Calculated properties

When a neutral platinum vacancy (V$_\text{Pt}$) (13-fold site) in GePdPt$_{2}$ (Fmmm, no. 69) (32 atoms per supercell) is calculated with r2SCAN+SOC, the density of states N(E) averaged over approximately E$_{F}$ ± 0.4 eV is 0.366 states/eV per atom.
When Y5Zn2Bi (I4/mcm) is calculated with BEEF-vdW, the density of states N(E) averaged over approximately E$_{F}$ ± 0.4 eV is 0.989 states/eV per atom.